crystal; space group; case; method; remark; result
CdZn4Se2Te3; R3m; +2% uniaxial strain along [1-100]; HSE06 hybrid DFT; -; calculated band-gap energy 1.1 eV
Ta2NbVN4; Pmm2; -; TM; -; density of states within about 0.2 eV of the Fermi energy 0.066 states/eV per atom
HfTi3Zn2; P-3m1; -; HSE06 hybrid DFT; doubtful: it includes the strain energy of another functional's geometry; formation energy from the elements -0.1 eV per atom
BaFScSi; P4/nmm; -1.5% biaxial strain parallel to (100); HISS; -; volume per atom 25 Å^3/atom
intermetallic RuCu; I4_1/amd; -; DFT (PBEsol); -; formation energy from the elements 0.3 eV per atom
Ag2CaS2Se2Si; C2; -; DFT (PBEsol); -; "isotropic shear modulus μ (Hill approximation) 11.21 GPa; VRH Young's modulus 31.00 GPa; highest Γ-point phonon frequency of the simulation cell 500.5 cm^-1; ΔH_mix relative to CaAg2SiSe4 (I222) and CaAg2SiS4 (I222) 5.263 meV/atom; Poisson's ratio (Voigt–Reuss–Hill average) 0.383; longitudinal sound velocity vl (polycrystalline) 3.507 km/s"
lead cadmium tin antimonide (PbCdSn2Sb4); I-4; +1.6% biaxial strain parallel to (001); DFT (PBEsol); -; "density of states within about 0.2 eV of the Fermi energy 0.419 states/eV per atom; energy difference ΔE with respect to the unstrained lattice 1.510 meV/atom; half-trace of the in-plane stress tensor (compression negative) 0.400 GPa"
cesium rubidium bismuth fluoride (CsRb2BiF6); R3; +0.5% biaxial strain parallel to (0001); r2SCAN meta-GGA; -; strain perpendicular to the (0001) plane -0.838 %
barium telluride (BaTe3); Cmcm; -; DFT (PBEsol); -; compression modulus 18 GPa
intermetallic Ta2NbPt; Fm-3m; -; SevenNet-0 (machine-learned potential); without LO-TO splitting; maximum zone-center phonon frequency (no LO-TO splitting) 144 cm^-1
AuO2Rb5Te; P4/mmm; in the unit cell of Rb5AgO2Te; r2SCAN meta-GGA; -; lowest optical-branch frequency at the BZ center (negative for an imaginary mode) 44.62 cm^-1
intermetallic Ti2AgAl3; Cmmm; +0.75% biaxial strain parallel to (010); r2SCAN meta-GGA; -; lowest optical-branch frequency at the BZ center (negative for an imaginary mode) 114.1 cm^-1